Crystal & Space group & System & Theory & Remark & Result & experimental value \\
\hline
FeLa₂O₆Sc & P4/mmm, no. 123 & - & LDA & - & D_calc 6.779 g/cm^3; mean nearest-neighbour (NN) spacing 2.060 Å; a-axis lattice constant 3.891 Å; lattice parameter c 7.681 Å; average of the 6 shortest interatomic distances from the Fe site 1.907 Å & - \\
ordered AlAs₀.₅P₀.₅ & P3m1, no. 156 & - & WC & - & computed min. direct gap 2.013 eV & - \\
L11 PtCu & R-3m & +0.5% biaxial strain in the (0001) plane & r2SCAN & - & a-axis lattice constant 2.738 Å; lattice parameter c 12.69 Å; D_calc 15.64 g/cm^3; mean nearest-neighbour (NN) spacing 2.641 Å; shortest Cu nearest-neighbour distance 2.641 Å; largest Cu–ligand distance in the first coordination shell 2.738 Å & unstrained PtCu (L1_1 (rhombohedral, ordered), R-3m): a = 2.7, c = 12.9 Å; unstrained PtCu (hongshiite, R-3m): density 15.75 g/cm³ \\
2H-aluminum nitride & - & under biaxial strain of -1% in the (0001) plane & GW (G₀W₀@LDA) & - & computed min. direct gap 5.886 eV & unstrained AlN (wurtzite, P63mc): band gap 6.2 eV (300 K, direct) \\
HfZrS4 & P2/m & +6.75% shear strain between [010] and [100] & HSE06@PBE & - & computed min. direct gap 1.820 eV & - \\
FeNbO₆Pb₂ & P4/mmm, no. 123 & under biaxial strain of +1% in the (100) plane & PBE & - & net magnetic moment μ 0.4 μB per atom & - \\
FeGaO₆P₂ & R3m, no. 160 & - & PBE+U & - & net magnetic moment μ 0.5 μB per atom & - \\
AlB₆Sb₇ & Cm, no. 8 & - & PET-OMat-S (machine-learned potential) & - & wavenumber of the lowest-lying optical phonon at the Brillouin zone centre (negative if imaginary) 59.47 cm⁻¹ & - \\
TaV & Cmmm, no. 65 & - & PBE & - & wavenumber of the lowest-lying optical phonon at the Brillouin zone centre (negative if imaginary) 123.7 cm⁻¹ & - \\
ZrN & P63/mmc & - & r2SCAN & doubtful & Fermi-surface average of v_F 4.667 10⁵ m/s & - \\
Fe7PtPd6 & P4/mmm & - & PBEsol & - & net magnetic moment μ 1.6 μB per atom & - \\
Sn5SSe5Te4 & P3m1 & - & PBE+D3(BJ) & - & ΔE_f -0.3 eV atom⁻¹ & - \\
Cs2LiTiF6 & Fm-3m & at 3 GPa & PBEsol & - & volume per atom 15 Å³ per atom & - \\
Cl₃RbV & P6₃/mmc, no. 194 & (0001) biaxial strain, ε_∥ = +2.25%, ε_⊥ = 0 & MACE-MPA-0 (machine-learned potential) & without LO-TO splitting & top zone-centre optical mode 250 cm⁻¹ & - \\
alpha-silicon nitride & - & under biaxial strain of +1% in the (0001) plane & PBEsol & doubtful & hole effective mass (harmonic mean over directions) 1.317 m_e & - \\
Ag5NBr2 & R-3m & on the lattice of Ag5NI2 & PBE & - & D(E) averaged from about 0.2 eV below to about 0.2 eV above E_F 0.201 states/eV per atom & - \\
CdO₃P & R3, no. 146 & +1.2% uniaxial deformation along [0001] & SevenNet-l3i5 (machine-learned potential) & - & ΔE vs. the undeformed cell 0.197 meV atom⁻¹; uniaxial stress (tension positive) 0.293 GPa & - \\
ordered W₀.₅Mo₀.₅Se₂ & - & 2D slab, +2.25% in-plane uniaxial strain perpendicular to the shortest lattice vector, other dimensions fixed & MACE-MPA-0 (machine-learned potential) & - & ΔE vs. the undeformed cell 5.590 meV atom⁻¹; uniaxial stress (tension positive) 2.441 N/m & - \\
B₂CoFe & P2₁/m, no. 11 & - & PBEsol & - & net magnetic moment μ 0.3 μB per atom & - \\
Ba₂LaO₆Ta & R3̄, no. 148 & at a pressure of 4 GPa & r2SCAN & - & computed energy band gap 4.2 eV & - \\
ordered In₀.₅Ga₀.₅S & I222, no. 23 & - & mBJ & - & conduction-band effective mass 0.38 m_e & - \\
Zn2STe & P-4m2 & -0.75% biaxial strain in the (110) plane & PBE & - & volume per atom 24 Å³ per atom & - \\
Fe4V2O9 & P21/c & - & PBE+U & - & volume per atom 12 Å³ per atom & - \\
cubic perovskite magnesium metastannate & - & - & GLLB-SC & - & conduction-band effective mass 0.29 m_e & - \\
IrLiMnO₄ & Imma, no. 74 & - & PBE+U & - & net magnetic moment μ 0.4 μB per atom & - \\
Ca2FeMoO6 & P21/c & -1.5% biaxial strain in the (010) plane & PBEsol & doubtful & ΔE vs. the undeformed cell 5.007 meV atom⁻¹; average in-plane normal stress (+ tensile, − compressive) -4.854 GPa & - \\
MgAl2S2Se2 & I41md & +3.6% biaxial strain in the (001) plane & PBE0 & - & computed min. direct gap 2.960 eV & - \\
Ti6AlSiC4 & P-6m2 & - & TPSS & - & D(E) averaged from about 0.4 eV below to about 0.4 eV above E_F 0.320 states/eV per atom & - \\
Ge2SiN4 & Cc & +1.12% shear strain between [010] and [001] & PBEsol & - & conduction-band effective mass 0.30 m_e & - \\
AlO₈ScTa₂ & P2, no. 3 & - & PBEsol & - & computed min. direct gap 3.784 eV & - \\
chromium arsenate (CrAsO₄) & I4̄, no. 82 & - & CHGNet 0.3.0 (machine-learned potential) & - & elastic modulus C44 8.83 GPa; isotropic Poisson ratio (VRH) 0.248; longitudinal acoustic velocity (polycrystalline average) 3.376 km/s; aggregate shear-wave velocity V_S 1.954 km/s; Debye temperature derived from elastic moduli 255.5 K & - \\
Ag3CuI4 & P-43m & +2.4% biaxial strain in the (110) plane, other dimensions held & HSE03 & - & computed energy band gap 2.2 eV & - \\